Simulation summary

ordered Hg₀.₇₅Zn₀.₂₅ (No. 139)
functional: DFT-PBE
remark: doubtful
mean magnitude of the group velocity on the Fermi surface: 12.26 10⁵ m/s

Ir₃Pt (No. 221)
functional: rVV10
remark: doubtful
mean magnitude of the group velocity on the Fermi surface: 4.111 10⁵ m/s

ZrMoN2 (P-6m2), +2% biaxial strain in the (10-10) plane
functional: DFT-r2SCAN
remark: doubtful
mean magnitude of the group velocity on the Fermi surface: 2.534 10⁵ m/s
strain-induced change in total energy: 12.89 meV/atom

cadmium(II) selenide (No. 225)
functional: DFT-PBEsol
mean magnitude of the group velocity on the Fermi surface: 4.428 10⁵ m/s

RuCoAl₂ (No. 225)
functional: DFT-PBE
mean magnitude of the group velocity on the Fermi surface: 4.778 10⁵ m/s
ħω_p (directional average): 5.597 eV
direction-averaged resistivity scaling figure of merit (ρ0λ): 10.24 10⁻¹⁶ Ω m²

InSn (No. 194)
functional: revPBE
remark: doubtful
mean magnitude of the group velocity on the Fermi surface: 10.82 10⁵ m/s

NbCu (Pm-3m)
functional: DFT-PBE
mean magnitude of the group velocity on the Fermi surface: 4.162 10⁵ m/s

CoAgAl (No. 107)
functional: rev-vdW-DF2
mean magnitude of the group velocity on the Fermi surface: 4.549 10⁵ m/s